Computed values

According to r2SCAN meta-GGA, Y2ScInN (P4/mmm) has an absolute value of eQV_zz/h at the nitrogen nucleus of 0.143 MHz and a position of the highest-frequency peak in the nitrogen NQR spectrum of 0.107 MHz.
At the r2SCAN meta-GGA level, Sc5NiPt4 (P4/mmm) shows a plasma frequency of 6.63 eV, a Fermi velocity v$_F$ (rms) of 7.17 ×10⁵ m/s, a bulk resistivity × electron mean free path of 8.33 ×10⁻¹⁶ Ω m², an ω$_p$,min of 6.29 eV, a maximum Drude plasma frequency of 6.80 eV and a resistivity–mean free path product along the best axis of 7.96 ×10⁻¹⁶ Ω m².
According to r²SCAN+rVV10, Sr$_2$SiTe$_2$S$_2$ (P2$_1$/m, no. 11) has an average Bader volume per Sr atom of 19.6 Å³, an average Bader volume per Si atom of 9.8 Å³, an average Bader volume per Te atom of 44.3 Å³ and an average Bader volume per S atom of 30.1 Å³.
At the r2SCAN meta-GGA level, La$_2$Zn$_2$Ga (C2/m, no. 12) shows a R(450 nm) of 57 %, a R(550 nm) of 59 %, a R(633 nm) of 58 % and a R(650 nm) of 58 %.
At the r2SCAN meta-GGA level, Y$_3$Mg$_2$TiS$_8$ (R$\bar{3}$m, no. 166) shows a titanium electric field gradient (V$_{zz}$) of -6.61 ×10²¹ V/m², an EFG asymmetry (Ti) of 0.00, an absolute value of eQV_zz/h at the titanium nucleus of 39.5 MHz and a position of the highest-frequency peak in the titanium NQR spectrum of 8.46 MHz.
At the r2SCAN meta-GGA level, Pd6Au2BP (R-3) shows an unscreened Drude plasma energy of 3.47 eV, a smallest eigenvalue of the unscreened plasma frequency tensor of 3.39 eV, a LSPR quality factor −ε′/ε″ (λ = 633 nm) of 0.01, a solar-weighted absorptance of an optically thick sample of 43 %, a fraction of daylight transmitted by a 10-nm-thick film of 23 % and a hyperbolic bandwidth of 0.00 eV.
According to r2SCAN meta-GGA, YMnAl4 (Pmma) has a net magnetic moment μ of 0.28 μ_B/atom.
According to r²SCAN+rVV10, Tl$_2$AgCuSe$_4$ (I$\bar{4}$, no. 82) has a number of electrons in occupied 6s states per Tl atom of 1.3, a Tl 6s-band center vs. E$_F$ (occupied states) of -6.71 eV, a number of electrons in occupied 6p states per Tl atom of 1.5, a number of electrons in occupied 4d states per Ag atom of 9.8, an Ag 4d-band center vs. E$_F$ (occupied states) of -3.74 eV and a number of electrons in occupied 3d states per Cu atom of 9.7.
According to r2SCAN meta-GGA, NiRh$_3$Ir$_{12}$ (P4/mmm, no. 123) has a site-projected magnetic moment of Ni of 0.88 μ_B.
At the r²SCAN+rVV10 level, ThGeTe (I4/mmm) (remark: metallic, and in good metals electrons carry most of the heat) shows a ratio of bulk modulus to shear modulus of 1.68, a P-wave velocity V$_P$ of 4.09 km/s, a v$_t$ of 2.36 km/s, an average elastic wave velocity v$_m$ of 2.62 km/s, a Debye temp. of 259 K and a κ$_{ph}$,min of 0.54 W/(m·K).
At the r2SCAN meta-GGA level, AuSc$_4$TeSe$_2$ (P2/m, no. 10) shows a number of electrons in occupied 5p states per Te atom of 4.6, a Te 5p-band center vs. E$_F$ (occupied states) of -4.26 eV, a number of electrons in occupied 4p states per Se atom of 4.8 and a Se 4p-band center vs. E$_F$ (occupied states) of -4.89 eV.
According to r²SCAN+rVV10, KMgInAs$_2$ (C2/m, no. 12) has a hole band mass in a direction inclined at 14° to [100] of 0.55 m₀, a b-axis hole mass m$_h$,b of 0.69 m₀ and a m* of holes at 14° from the normal to (001) of 2.8 m₀.
According to r2SCAN meta-GGA, Cu$_2$Au$_5$Zn (I4/mmm, no. 139) has an interband ε$_2$ at 0.5 eV of 83, an interband ε$_2$ at 0.75 eV of 29, an interband ε$_2$ at 1 eV of 15, an interband ε$_2$ at 1.25 eV of 8.3, an interband ε$_2$ at 1.5 eV of 5.5 and an interband ε$_2$ at 2 eV of 5.2.
At the r²SCAN shifted to the HSE06 gap level, Ba2B4Se13 (P21/c) shows a RI at 589 nm (along b) of 2.45, an index of refraction at 589 nm for light polarized 24° from the c-axis of 2.59 and a refractive index at 589 nm for light polarized at 38° to a of 2.95.
According to r²SCAN+rVV10, BaPtCuBi$_2$ (P2$_1$/m, no. 11) has a plasma frequency of 3.48 eV, a Fermi velocity v$_F$ (rms) of 5.66 ×10⁵ m/s, a bulk resistivity × electron mean free path of 24.8 ×10⁻¹⁶ Ω m², an ω$_p$,min of 2.59 eV, a maximum Drude plasma frequency of 4.10 eV and a resistivity–mean free path product along the best axis of 19.2 ×10⁻¹⁶ Ω m².
At the r²SCAN+rVV10 level, ordered HgTe$_{0.5}$Se$_{0.5}$ (R3m, no. 160) shows an abs. cross section per particle volume (small sphere in water, 400–700 nm) of 13 μm²/μm³ and an abs. cross section per particle volume (small sphere in water, 700–1350 nm) of 2.7 μm²/μm³.
At the r²SCAN+U level, Ba$_2$CaV$_2$Si$_4$O$_{14}$ (P1, no. 1) shows a hole band mass in a direction inclined at 17° to [100] of 18 m₀ and a hole mass 17° off the (010) normal of 31 m₀.
At the r²SCAN+rVV10 level, C$_{32}$H$_{28}$Ag$_2$F$_2$N$_2$O$_4$ (P$\bar{1}$, no. 2) shows a silver electric field gradient (V$_{zz}$) of 14.5 ×10²¹ V/m², an EFG asymmetry (Ag) of 0.55, a nitrogen electric field gradient (V$_{zz}$) of -7.55 ×10²¹ V/m², an EFG asymmetry (N) of 0.29, an absolute value of eQV_zz/h at the nitrogen nucleus of 3.73 MHz and a position of the highest-frequency peak in the nitrogen NQR spectrum of 3.07 MHz.
At the r²SCAN+rVV10 level, PuI$_4$ (P$\bar{1}$, no. 2) shows a nearest-neighbour Pu–I distance of 2.91 Å.
At the r2SCAN meta-GGA level, Y$_4$CAsS$_2$ (I4/mmm, no. 139) shows an As 4p-band center vs. E$_F$ (occupied states) of -2.85 eV, a number of electrons in occupied 3p states per S atom of 4.7 and a S 3p-band center vs. E$_F$ (occupied states) of -5.24 eV.
According to r2SCAN meta-GGA, Cs$_2$B$_6$H$_6$ (Fm$\bar{3}$m, no. 225) has a shear modulus G of 5.1 GPa, a Young modulus of 13.7 GPa, a Poisson's coefficient ν of 0.33, a volumetric mass density of 2.55 g/cm^3, an inverse volume compressibility of 13.8 GPa and a universal anisotropic index of 0.00.
According to r²SCAN+rVV10, SrGa2As2 (R-3m) has an abs. cross section per particle volume (small sphere in water, 400–700 nm) of 4.9 μm²/μm³ and an abs. cross section per particle volume (small sphere in water, 700–1350 nm) of 0.78 μm²/μm³.
According to r2SCAN meta-GGA, Ca$_4$Rh$_3$ (C2/c, no. 15) has a plasma frequency of 2.22 eV, a Fermi velocity v$_F$ (rms) of 2.55 ×10⁵ m/s, a bulk resistivity × electron mean free path of 28.7 ×10⁻¹⁶ Ω m², an ω$_p$,min of 1.86 eV, a maximum Drude plasma frequency of 2.50 eV and a resistivity–mean free path product along the best axis of 21.6 ×10⁻¹⁶ Ω m².
According to r2SCAN meta-GGA, NiInIO$_6$ (P4$_2$nm, no. 102) has a nearest-neighbour I–O distance of 1.89 Å, a nearest-neighbour Ni–O distance of 2.06 Å and a nearest-neighbour In–O distance of 2.12 Å.